Computed values

Compound & Space group & Theory & DOS near E$_{F}$ (about ±0.2 eV) [states/eV per atom] \\
\hline
Al$_{2}$Pt$_{4}$ScTi & P4/mmm, tetragonal & GGA-PBEsol & 0.573 \\
Pd$_{3}$ScZn$_{2}$ & P4/mmm, tetragonal & r²SCAN+SOC & 0.299 \\